## Ni5Pt6Al (No. 12)
r²SCAN results
calculated bandgap energy: 0.00 eV

## Na2CuNiF6 (No. 14)
HSE results
calculated bandgap energy: 4.27 eV

## MnSn2S3 (Pnma)
r2SCAN+rVV10 results
calculated bandgap energy: 0.70 eV

## YAu2Te3 (No. 12)
HSE results
calculated bandgap energy: 0.00 eV

## WNi14Cu (P4/mmm)
r²SCAN results
calculated bandgap energy: 0.00 eV

## C17H11Cl2N3O (P-1)
HSE results
calculated bandgap energy: 3.11 eV

## RbYSi2O6 (No. 15)
HSE results
calculated bandgap energy: 6.82 eV

## Ba2HfP2N6 (R-3m)
HSE results
calculated bandgap energy: 2.34 eV

## SrAg2P4O12 (No. 125)
HSE results
calculated bandgap energy: 4.61 eV

## CuCoV2O7 (No. 1)
HSE results
calculated bandgap energy: 2.23 eV

## Cu2FeCrO4 (No. 164)
HSE results
calculated bandgap energy: 1.75 eV

## Cs3KAu2Bi2 (Pm)
HSE results
calculated bandgap energy: 1.34 eV

## Co2Pt (No. 141)
HSE results
calculated bandgap energy: 0.00 eV

## magnesium orthosilicate (No. 227)
HSE results
calculated bandgap energy: 6.99 eV
experiment: Mg2SiO4 (forsterite, olivine, Pnma): band gap 8.8 eV (approximate)

## Cs2Hg2I4Br2·H2O (No. 7)
r2SCAN+rVV10 results
calculated bandgap energy: 2.21 eV

## HoBi2O4Cl (No. 123)
GW (G0W0 from r2SCAN) results
remark: 4f levels left out
calculated bandgap energy: 2.90 eV